Calculated properties

Zr_Ca in calcium wolframate (space group C2/c) (1-in-4 replacement) was studied in r2SCAN (remark: doubtful: the moment doesn't fit the electron count, so bands are partly filled on this k-mesh), where its M_tot per cell equals 1.259 Bohr magnetons and its largest atomic spin magnetic moment equals 0.469 Bohr magnetons. Within r²SCAN+rVV10, neutral V_N in CsCdN3O6 (space group R3) (supercell size: 33 atoms) is found to have a M_tot per cell of 1 Bohr magnetons and a largest atomic spin magnetic moment of 0.378 Bohr magnetons. Within r²SCAN+D4, neutral V_C in AgNCO (space group P2_1/m) (supercell size: 32 atoms) is found to have a M_tot per cell of 2 Bohr magnetons and a largest atomic spin magnetic moment of 0.488 Bohr magnetons. Within r2SCAN, Zr_Ta in rhombohedral double perovskite Ba2BiTaO6 (1-in-4 replacement) (remark: doubtful: the moment doesn't fit the electron count, so bands are partly filled on this k-mesh) is found to have a M_tot per cell of 0.767 Bohr magnetons and a largest atomic spin magnetic moment of 0.049 Bohr magnetons. Within r²SCAN+D3(BJ), Au substituting for Cu in KH3Cu2S2O10 (space group C2/m) (1 in 4) (remark: doubtful: a missing or small moment may come from starting with too little spin, or none) is found to have a M_tot per cell of 2 Bohr magnetons. Within r2SCAN, S_Se in NaGdSe2 (space group R-3m) (7.14% S-doped) is found to have a M_tot per cell of 49 Bohr magnetons and a largest atomic spin magnetic moment of 7.019 Bohr magnetons. Within PBEsol+SOC, Ga_Si in Al2SiO5 (space group Pnnm) (1-in-4 replacement) is found to have a M_tot per cell of 0.999 Bohr magnetons, a largest atomic spin magnetic moment of 0.448 Bohr magnetons and a magnitude of the largest atomic orbital magnetic moment of 0.002 Bohr magnetons. Re_Cu in stannite copper zinc tin selenide (1-in-8 replacement) was studied in LDA (remark: doubtful), where its M_tot per cell equals 0.220 Bohr magnetons and its largest atomic spin magnetic moment equals 0.092 Bohr magnetons. A neutral Mg-on-Ga antisite in MgGaAlO4 (space group Cm) (28-atom cell) was studied in PBEsol, where its M_tot per cell equals 1 Bohr magnetons and its largest atomic spin magnetic moment equals 0.184 Bohr magnetons. A neutral Mn vacancy in NaMnSi2O6 (space group C2/c) (40-atom cell) was studied in HLE16, where its M_tot per cell equals 9 Bohr magnetons and its largest atomic spin magnetic moment equals 3.607 Bohr magnetons. Neutral V_Li in CsLiSeO4 (space group F-43m) (supercell size: 56 atoms) was studied in r²SCAN+rVV10, where its M_tot per cell equals 1 Bohr magnetons and its largest atomic spin magnetic moment equals 0.079 Bohr magnetons. Pb_Li in tavorite-type LiNiSO4F (1-in-4 replacement) was studied in PBEsol (remark: doubtful), where its M_tot per cell equals 0.190 Bohr magnetons and its largest atomic spin magnetic moment equals 1.492 Bohr magnetons. Gd_Ta in double perovskite strontium aluminum tantalate (1-in-4 replacement) was studied in r2SCAN, where its M_tot per cell equals 5 Bohr magnetons and its largest atomic spin magnetic moment equals 6.548 Bohr magnetons. caesium tetraiodoferrate(III) (space group P1) was studied in HSE06, where its M_tot per cell equals 20 Bohr magnetons and its largest atomic spin magnetic moment equals 3.899 Bohr magnetons. A neutral Ca-on-Pt antisite in CaNiPt3O8 (space group R-3m) (26-atom cell) was studied in r²SCAN+rVV10, where its M_tot per cell equals 4 Bohr magnetons and its largest atomic spin magnetic moment equals 1.700 Bohr magnetons. A neutral Te interstitial in AgMnInTe3 (space group P1) (36-atom cell) was studied in LDA, where its M_tot per cell equals 0.000 Bohr magnetons and its largest atomic spin magnetic moment equals 4.584 Bohr magnetons. Within PBEsol, neutral Li_Sn in lithium hexafluorostannate (space group P4_2/mnm) (supercell size: 36 atoms) is found to have a M_tot per cell of 3 Bohr magnetons and a largest atomic spin magnetic moment of 0.494 Bohr magnetons. Neutral V_Ra in RaIn2P2 (space group P6_3/mmc) (supercell size: 30 atoms) was studied in PBEsol (remark: doubtful: the cell isn't fully relaxed), where its M_tot per cell equals 0.031 Bohr magnetons and its largest atomic spin magnetic moment equals 0.001 Bohr magnetons. Within PBEsol, Mn_Cr in CrAuF6 (space group R-3) (1-in-4 replacement) is found to have a M_tot per cell of 5 Bohr magnetons and a largest atomic spin magnetic moment of 2.505 Bohr magnetons. Cr_Mn in MnPtSe4 (space group C2/m) (1-in-6 replacement) was studied in r2SCAN (remark: not the ground state; doubtful: the moment doesn't fit the electron count, so bands are partly filled on this k-mesh), where its M_tot per cell equals 17.74 Bohr magnetons and its largest atomic spin magnetic moment equals 3.450 Bohr magnetons. Ba_La (7-fold site) in lanthanum monosilicate (space group P2_1/c) (1-in-8 replacement) was studied in HLE17, where its M_tot per cell equals 1 Bohr magnetons and its largest atomic spin magnetic moment equals 0.672 Bohr magnetons. Within PBEsol, Cu substituting for Zn in MgTl2ZnF6 (space group Fm-3m) (1 in 4) is found to have a M_tot per cell of 1 Bohr magnetons and a largest atomic spin magnetic moment of 0.760 Bohr magnetons. Within PBEsol, Ti_In in InGaAlN3 (space group P6_3mc) (1-in-8 replacement) (remark: doubtful) is found to have a M_tot per cell of 0.125 Bohr magnetons and a largest atomic spin magnetic moment of 0.067 Bohr magnetons. Within r2SCAN, Ni_Pt in PtPd6Ag (space group P4/mmm) (1-in-4 replacement) (remark: doubtful) is found to have a M_tot per cell of 9.986 Bohr magnetons.